DFT results

## V2SnO6 [P-31m], (11-20) surface, 9.7 Å film
DFT-r2SCAN results
remark: doubtful: the run may have ended in a false, metastable or unconverged electronic or spin state
net spin moment: 0.1 μB per atom

## ordered InAs<sub>0.5</sub>Sb<sub>0.5</sub> [No. 122], (1 1 0)-oriented surface, 11.2 Å thin film
DFT-HSE06 results
ionisation energy: 5.0 eV

## intermetallic Rh<sub>5</sub>CuAl<sub>6</sub> [No. 71], (0 0 1)-oriented surface, 12.8 Å thin film
vdW-DF3-opt1 results
electron work function: 4.9 eV

## tungsten titanium vanadium carbide WTi<sub>2</sub>VC<sub>4</sub> [No. 160], (11-20)-oriented surface, 7.5 Å thin film
PET-OMAD-S (machine-learned potential) results
surface formation energy: 3.4 J m-2

## K<sub>3</sub>NbO<sub>2</sub>S<sub>2</sub> [No. 42]
DSH results
calculated band gap: 5.8 eV

## scandium molybdenum arsenide Sc<sub>6</sub>MoAs<sub>2</sub> [No. 189], Mn<sub>Sc</sub> (12-fold site), 1/18 substitution
DFT-HSE06 results
ΔE<sub>sub</sub>: 0.7 eV

## hafnium germanide Hf<sub>5</sub>Ge<sub>3</sub> [No. 193], Al<sub>Ge</sub>, 1/12 substitution
DFT-HSE06 results
ΔE<sub>sub</sub>: 0.9 eV

## cesium hexachlorocerate(IV) [No. 225], (1 1 1)-oriented surface, 18.3 Å thin film
MACE-MPA-0 (machine-learned potential) results
surface formation energy: 0.0 J m-2

## hafnium cobalt phosphide Hf<sub>6</sub>CoP<sub>2</sub> [No. 157]
DFT-HSE06 results
average DOS within approximately ±0.4 eV of the Fermi level: 0.468 states/eV per atom

## mercury telluride [No. 154], Co<sub>Hg</sub>, 16.7% Co substitution
PBEsol+DMFT results
largest long-lived d-shell local moment in the paramagnetic state: 0.395 μ_B
maximum instantaneous local moment of a d shell: 1.370 μ_B

## cadmium zinc telluride CdZn<sub>2</sub>Te<sub>3</sub> [No. 36], (1 0 0)-oriented surface, 6.6 Å thin film
DFT-HSE06 results
CBM depth below vacuum: 3.1 eV

## Mg<sub>2</sub>CdSe<sub>2</sub>Te [No. 8], Tl<sub>Cd</sub>, 1/6 substitution
DFT-PBEsol results
ΔE<sub>sub</sub>: 1.2 eV

## 6H-perovskite NaBa<sub>3</sub>Ru<sub>2</sub>O<sub>9</sub>, Mn<sub>Ru</sub>, 1/4 substitution
DFT-r2SCAN results
remark: not the ground state
a: 5.838 Å
lattice parameter c: 14.41 Å
average distance from the impurity site to the 6 nearest atoms: 1.903 Å
atomic volume change ΔΩ/Ω<sub>0</sub>: -1.549 %

## lanthanum manganese iron silicide LaMnFeSi<sub>2</sub> [No. 119], neutral V<sub>Fe</sub>, simulation box of 25 atoms
DFT-r2SCAN results
spin polarization near E<sub>F</sub>: -28.03 %
net spin magnetization integrated over the cell: 26.86 μ_B
highest spin moment of any atom: 3.504 μ_B

## NbCoC2 [P4/mmm]
r2SCAN+rVV10 results
average DOS within approximately ±0.4 eV of the Fermi level: 0.429 states/eV per atom

## Nb2In [I4/mmm], Cr substituting for Nb, 1 in 18
HSE12s results
average DOS within approximately ±0.4 eV of the Fermi level: 0.553 states/eV per atom